Compound	Method	Minimum adsorbate–surface Si–Ti distance [Å]	Shortest adsorbate-surface Si-Si bond length [Å]	Minimum adsorbate–surface Br–Si distance [Å]	Intra-adsorbate Si–H bond length [Å]	Intra-adsorbate Si–Br bond length [Å]
SiH2Br adsorbed on Si-terminated C54-TiSi2(111)	rev-vdW-DF2	2.60	2.81	2.81	1.50	2.41